{"compound": "baddeleyite-type HfO₂", "system": "complex formed by a scandium atom occupying a hafnium lattice site and a niobium atom occupying a hafnium lattice site, charge 0", "method": "r2SCAN", "remark": "such values missed their lab check", "O 1s EB(defective) − EB(pristine) in the initial-state picture for an atom 3.0 Å from the defect centre [eV]": 0.20, "O 1s EB(defective) − EB(pristine) in the initial-state picture for an atom 3.2 Å from the defect centre [eV]": 0.37, "O 1s EB(defective) − EB(pristine) in the initial-state picture for an atom 3.6 Å from the defect centre [eV]": 0.36, "O 1s EB(defective) − EB(pristine) in the initial-state picture for an atom 3.8 Å from the defect centre [eV]": -0.22, "O 1s EB(defective) − EB(pristine) in the initial-state picture for an atom 4.0 Å from the defect centre [eV]": -0.23, "O 1s EB(defective) − EB(pristine) in the initial-state picture for an atom 4.1 Å from the defect centre [eV]": 0.04}